Crystal & Space group & System & Method & Remark & Result & experimental value \\
\hline
zirconium vanadium molybdenum silicide (ZrVMo2Si4) & Pmm2, No. 25 & - & GGA-PBEsol & - & electronic density of states near the Fermi level (within about 0.2 eV) 0.570 states/eV per atom & - \\
iridium platinum silicide (IrPtSi2) & Pmn21, No. 31 & +1% uniaxial strain along [100] & DFT-LDA & - & electronic density of states near the Fermi level (within about 0.2 eV) 0.131 states/eV per atom & - \\
HfPtSe2Te2 & P2/m, No. 10 & at 4 GPa & GGA-PBE & - & electronic density of states near the Fermi level (within about 0.2 eV) 0.289 states/eV per atom & - \\
Zr2SSe3 & - & sheet, on the lattice of Mo2SSe3 & GGA-PBEsol & doubtful & electronic density of states near the Fermi level (within about 0.2 eV) 0.671 states/eV per atom & - \\
CdPbAsCl & P3m1, No. 156 & at 4.5 GPa & r2SCAN meta-GGA & - & electronic density of states near the Fermi level (within about 0.2 eV) 0.172 states/eV per atom & - \\
bcc tungsten & - & - & r2SCAN meta-GGA & - & electronic density of states near the Fermi level (within about 0.2 eV) 0.396 states/eV per atom; ⟨vF⟩ 8.708 10⁵ m/s; VRH shear modulus G 159.6 GPa; E_VRH 412.5 GPa; elastic tensor component C11 572.3 GPa; elastic tensor component C12 210.0 GPa & shear modulus 161 GPa (approximate value), Young's modulus 411 GPa (isotropic), C11 501 GPa (bcc, single crystal, 298 K), C12 198 GPa (bcc, single crystal, 298 K) \\
ordered RuGe0.5Si0.5 & Pmn21, No. 31 & +1% biaxial strain in the (001) plane & GGA-PBEsol & - & electronic density of states near the Fermi level (within about 0.2 eV) 0.697 states/eV per atom; strain energy 2.854 meV/atom; mean in-plane stress (negative in compression) 3.472 GPa & - \\
Fe2STe & - & sheet, +4.8% uniaxial strain in its plane, at right angles to a shortest lattice vector & GGA-PBEsol & - & electronic density of states near the Fermi level (within about 0.2 eV) 0.668 states/eV per atom & - \\
Pd-Ni-Zn compound Pd2NiZn & Pmm2, No. 25 & - & DFT-LDA & - & electronic density of states near the Fermi level (within about 0.2 eV) 0.950 states/eV per atom; ⟨vF⟩ 2.671 10⁵ m/s; spin polarisation in the vicinity of the Fermi level -24.64 %; largest local spin magnetic moment μ_spin 0.238 Bohr magnetons & - \\
Ag-Cu compound AgCu & P3m1, No. 156 & -2.25% biaxial strain in the (11-20) plane & r2SCAN meta-GGA & - & electronic density of states near the Fermi level (within about 0.2 eV) 0.270 states/eV per atom; ⟨vF⟩ 11.72 10⁵ m/s; mean in-plane stress (negative in compression) -3.356 GPa & - \\
lanthanum iridium silicide (LaIrSi3) & I4mm, No. 107 & -2.25% biaxial strain in the (110) plane, other dimensions held & GGA-PBEsol & - & electronic density of states near the Fermi level (within about 0.2 eV) 0.321 states/eV per atom; strain energy 19.04 meV/atom; mean in-plane stress (negative in compression) -7.987 GPa & - \\
TiRuP & P-62m & on the lattice of ScRuP & GGA-PBEsol & - & electronic density of states near the Fermi level (within about 0.2 eV) 0.950 states/eV per atom & - \\
molybdenum mononitride & P63/mmc, No. 194 & -1.5% biaxial strain in the (0001) plane & GGA-PBE & - & electronic density of states near the Fermi level (within about 0.2 eV) 0.393 states/eV per atom; strain energy 10.38 meV/atom; mean in-plane stress (negative in compression) -11.03 GPa & - \\
Pb3Sn5 & C222 & - & DFT-LDA & - & electronic density of states near the Fermi level (within about 0.2 eV) 0.535 states/eV per atom & - \\
Li2NiAs2 & Cmcm & - & r2SCAN meta-GGA & - & electronic density of states near the Fermi level (within about 0.2 eV) 0.226 states/eV per atom & - \\
Sc-V-Co-Cu compound Sc2V2CoCu & P4/mmm, No. 123 & - & WC & - & electronic density of states near the Fermi level (within about 0.2 eV) 0.785 states/eV per atom; spin polarisation in the vicinity of the Fermi level 2.13 %; largest local spin magnetic moment μ_spin 0.645 Bohr magnetons & - \\